Calculated properties

RbMg$_{4}$Sb$_{3}$ in No. 166, neutral Sb vacancy (8-fold site), 32-atom supercell by r2SCAN meta-GGA (remark: doubtful) → total spin moment m$_{s}$ of the cell 1 μB
Co3AuN in Pm-3m, #221, Mn-for-Au substitution, 1 in every 8 substituted by PBEsol+DMFT → largest long-lived d-shell local moment in the paramagnetic state 3.952 μB, highest instantaneous on-site magnetic moment of the d electrons 4.047 μB
Zr$_{3}$FeAl$_{3}$Si$_{2}$ in No. 189 by HSE06 hybrid DFT → calculated VBM–CBM gap 0.00 eV
Sr$_{2}$MgS$_{2}$I$_{2}$ in No. 139 by HSE06 hybrid DFT → G$_{VRH}$ 18.26 GPa, Young's modulus E in the Hill approximation 46.89 GPa, C$_{11}$ 75.59 GPa, C$_{12}$ 29.71 GPa, C$_{13}$ 18.71 GPa, C$_{33}$ 50.22 GPa